Calculated properties

We ran optB88-vdW on Zr substituting for Hf in HfTaGe (I4/mmm) (25% Zr) and found that its N(E) within ~0.4 eV of E_F is 0.497 states/eV per atom.

When the P_Te defect (site 1 of 2) in Pd13Te3 (palladium telluride) (Fd-3m) (1 in 6) is calculated with r2SCAN-L, the N(E) within ~0.4 eV of E_F is 0.609 states/eV per atom.